DFT results

inverse Heusler Fe2CoSi [F-43m] by r²SCAN => average formation energy E_f for a vacancy set 1.07 eV
PdAu₆ [R-3m] by GGA-PBEsol => E_form -0.02 eV atom⁻¹
Li₁₆Mn₇WTe₈O₄₈ [P1] by r2SCAN+U => mass per unit volume 5.32 g/cm³, energy above the lowest-energy combination of other phases 70 meV/atom
V₂CP MAX phase by r²SCAN => E_form -0.78 eV atom⁻¹